crystal, symmetry, case, functional, remark, hole mass (harmonic mean over directions) [m_e]
Bi2CaO6, P-31m, -, DFT-PBEsol, doubtful, 3.524
CdPb5SeTe5, P3m1, -, DFT-PBEsol, -, 0.185
C24H16S2, P21/c, -, DFT (LDA), -, 2.783
Si2N2O, Cmc21, +3.6% shear strain between [100] and [010], LAK, -, 2.400